With DFT-r2SCAN, we obtain for the (100) surface of RbClF (I4/mmm) (7.9 Å film) an E_surf of 0.4 J/m2. With BEEF-vdW, we obtain for the (010) face of yttrium copper germanide Y2CuGe6 (No. 38) (8.0 Å thin film) (remark: doubtful: it includes the strain energy of another functional's geometry) an E_surf of 0.8 J/m2. Calculations on the (101) face of strontium gold germanide Sr5Au4Ge (No. 123) (11.0 Å thin film) with MACE-MPA-0 (machine-learned potential) yield an E_surf of 0.6 J/m2. With r2SCAN+D3(BJ)-ATM, we obtain for the (001) face of lanthanum aluminum oxide LaAl3O6 (No. 15) (5.4 Å thin film) an E_surf of 1.4 J/m2. Calculations on the (010) face of Sc2SbBi (No. 57) (3.6 Å thin film) with DFT (LDA) (remark: doubtful: it includes the strain energy of another functional's geometry) yield an E_surf of 0.9 J/m2. Calculations on the (001) face of intermetallic Ag4Zn (No. 12) (9.0 Å thin film) with DFT-r2SCAN yield an E_surf of 1.1 J/m2. With PET-OMAD-S (machine-learned potential), we obtain for the (11-20) surface of Nb3PdS6 (R-3) (8.7 Å film) an E_surf of 0.5 J/m2. Calculations on the (100) face of intermetallic CaMgIn (No. 129) (4.4 Å thin film) with BEEF-vdW yield an E_surf of 0.7 J/m2. With DFT-PBEsol, we obtain for the (110) surface of Ti5Mo (P-1) (5.3 Å film) an E_surf of 2.4 J/m2. With DFT-r2SCAN, we obtain for the (11-20) face of hafnium tungsten nitride HfWN (No. 156) (6.2 Å thin film) an E_surf of 2.5 J/m2. Calculations on the (010) surface of Hf6CN5 (Cmmm) (20.4 Å film) with WC (remark: doubtful: it includes the strain energy of another functional's geometry) yield an E_surf of 1.6 J/m2. With DFT-PBEsol, we obtain for the (101) face of intermetallic Zr5Ga3 (No. 140) (11.9 Å thin film) an E_surf of 1.8 J/m2. With HSEsol+SOC, we obtain for the (100) face of marcasite-type RuN2 (4.1 Å thin film) (remark: doubtful: it includes the strain energy of another functional's geometry) an E_surf of 3.0 J/m2. With SevenNet-0 (machine-learned potential), we obtain for the (0001) face of lanthanum cobalt antimonide La3Co3Sb (No. 176) (10.6 Å thin film) an E_surf of 0.7 J/m2. With PET-OMat-S (machine-learned potential), we obtain for the (100) face of ruthenium nickel silicide Ru4NiSi5 (No. 12) (11.7 Å thin film) an E_surf of 1.4 J/m2. Calculations on the (0001) surface of WNi3 (P63/mmc) (6.3 Å film) with SevenNet-0 (machine-learned potential) yield an E_surf of 2.5 J/m2. Calculations on the (110) face of intermetallic LaAgZn2 (No. 225) (9.7 Å thin film) with HISS (remark: doubtful: it includes the strain energy of another functional's geometry) yield an E_surf of 0.9 J/m2. Calculations on the (100) surface of Ag5Al4 (I4/mmm) (8.7 Å film) with DFT-r2SCAN yield an E_surf of 1.0 J/m2. Calculations on the (001) surface of Ir2CoGe4 (C2/m) (11.1 Å film) with DFT-r2SCAN yield an E_surf of 1.4 J/m2. Calculations on the (10-10) face of intermetallic CaIn2Bi2 (No. 194) (8.0 Å thin film) with DFT-r2SCAN yield an E_surf of 0.7 J/m2. Calculations on the (0001) face of intermetallic Fe3Ni (No. 166) (6.5 Å thin film) with MEAM (force field) yield an E_surf of 2.5 J/m2. Calculations on the (110) face of intermetallic Mo5Pt4 (No. 139) (5.9 Å thin film) with DFT-PBEsol yield an E_surf of 2.5 J/m2. Calculations on the (100) face of palladium selenide Pd3Se (No. 63) (7.7 Å thin film) with HISS (remark: doubtful: it includes the strain energy of another functional's geometry) yield an E_surf of 1.2 J/m2. With PET-OMat-S (machine-learned potential), we obtain for the (100) face of intermetallic Hf2Co2In (No. 127) (3.5 Å thin film) an E_surf of 1.6 J/m2. Calculations on the (110) face of intermetallic V3Mo2Rh (No. 123) (4.3 Å thin film) with DFT-HSE06 (remark: doubtful: it includes the strain energy of another functional's geometry) yield an E_surf of 2.8 J/m2. Calculations on the (001) face of cerium oxide CeO (No. 225) (12.3 Å thin film) with MACE-MPA-0 (machine-learned potential) yield an E_surf of 0.9 J/m2. Calculations on the (10-11) face of intermetallic Y4RuIr2 (No. 166) (8.1 Å thin film) with HSEsol (remark: doubtful: it includes the strain energy of another functional's geometry) yield an E_surf of 1.5 J/m2. Calculations on the (100) face of Ga2AsSb (No. 31) (4.2 Å thin film) with DFT-PBEsol yield an E_surf of 0.5 J/m2. Calculations on the (10-10) face of intermetallic CaAu2In (No. 194) (4.1 Å thin film) with DFT-r2SCAN yield an E_surf of 1.0 J/m2. Calculations on the (11-20) surface of Ga3Al2P4Sb (R3m) (5.9 Å film) with DFT (LDA) (remark: doubtful: it includes the strain energy of another functional's geometry) yield an E_surf of 0.9 J/m2. Calculations on the (11-20) surface of LaTaSi3 (P63/mmc) (9.3 Å film) with PET-OMAD-S (machine-learned potential) yield an E_surf of 1.6 J/m2. Calculations on the (10-10) face of yttrium ruthenium indium germanide Y3RuIn3Ge2 (No. 189) (18.8 Å thin film) with DFT-r2SCAN yield an E_surf of 1.2 J/m2.